Ba2Sm2ZnMn2TiO11 (P1) by r²SCANh (remark: 4f moments left out) => magnetic moment per atom 0.21 μB/atom
Cu3Sn (Pmma) by DFT (PBEsol) => magnetic moment per atom 0.00 μB/atom
Cu11O6 (P21/c) by r2SCAN meta-GGA => magnetic moment per atom 0.00 μB/atom
Cu2TiO5 (C2/m) by r2SCAN meta-GGA => magnetic moment per atom 0.00 μB/atom
Sr3O2(SO4) (I41/amd) by r2SCAN meta-GGA => magnetic moment per atom 0.00 μB/atom
Mn2Pt (I4/mmm) by r2SCAN meta-GGA => magnetic moment per atom 0.00 μB/atom
Ba2MoO4 (I4/mmm) by r2SCAN meta-GGA => magnetic moment per atom 0.00 μB/atom
La3MoO6 (P63/mcm) by r2SCAN meta-GGA => magnetic moment per atom 0.00 μB/atom
Na3Ni2RuO6 (Fddd) by r²SCAN+U => magnetic moment per atom 0.00 μB/atom
LiGa2AsS2 (I-4m2) by r2SCAN meta-GGA => magnetic moment per atom 0.00 μB/atom
calcium fluoride (CaF2) (Fddd) by r2SCAN meta-GGA => magnetic moment per atom 0.00 μB/atom
NiCrO3 (P-1) by r²SCAN+U (remark: the magnetic order is undecided) => magnetic moment per atom 0.00 μB/atom
Bi4Se5 (C2/m) by r²SCAN+rVV10 => magnetic moment per atom 0.00 μB/atom
Sc6Ge (C2/m) by r2SCAN meta-GGA => magnetic moment per atom 0.00 μB/atom
Ba3Y2P4 (C2/c) by r2SCAN meta-GGA => magnetic moment per atom 0.00 μB/atom
Cu3Ga2Sb3 (Imm2) by r²SCAN+rVV10 => magnetic moment per atom 0.00 μB/atom
MnFe2F9 (C2/c) by r²SCAN+U => magnetic moment per atom 0.00 μB/atom
MnNbN (P4/nmm) by r2SCAN meta-GGA => magnetic moment per atom 0.00 μB/atom
Na4NbB3N6 (Im-3m) by r2SCAN meta-GGA => magnetic moment per atom 0.00 μB/atom
Zn5O4 (Pc) by r2SCAN meta-GGA => magnetic moment per atom 0.00 μB/atom
Hf2N2Se (Immm) by HSE06 hybrid DFT => magnetic moment per atom 0.00 μB/atom
dimanganese phosphide (Mn2P) (Cmcm) by r2SCAN meta-GGA => magnetic moment per atom 0.00 μB/atom
FeInHf2O6 (P21/c) by r²SCAN+U => magnetic moment per atom 0.00 μB/atom
orthorhombic tin tungstate by r²SCAN+rVV10 => magnetic moment per atom 0.00 μB/atom
Co5Cu3Be6 (P4/mmm) by r2SCAN meta-GGA (remark: the magnetic order is undecided) => magnetic moment per atom 0.00 μB/atom
K3Sr7V3O12(SO4)3F2 (P3) by HSE06 hybrid DFT => magnetic moment per atom 0.00 μB/atom
CdZnSnSbAsTe (P3m1) by r²SCAN+rVV10 => magnetic moment per atom 0.00 μB/atom
ScPtGa (Pnma) by r2SCAN meta-GGA => magnetic moment per atom 0.00 μB/atom
Ta3Fe2Si (P-1) by r2SCAN meta-GGA => magnetic moment per atom 0.00 μB/atom
YMo3N6 (P63/mcm) by r2SCAN meta-GGA => magnetic moment per atom 0.00 μB/atom
cobalt(II) oxide (CoO) (C2221) by r²SCAN+U => magnetic moment per atom 0.00 μB/atom
MnFe2F8 (Cmmm) by r²SCAN+U => magnetic moment per atom 0.00 μB/atom